Calculated properties

At the rev-vdW-DF2 level, HCN on N-precovered Ru(0001) (5.9 N/nm²) (surface cell area 1.02 nm²) shows a minimum bond length from adsorbed-species carbon to surface ruthenium of 2.13 angstrom, a minimum bond length from adsorbed-species nitrogen to surface ruthenium of 2.00 angstrom, an adsorbate C–H bond length of 1.10 angstrom and an adsorbate C–N bond length of 1.33 angstrom.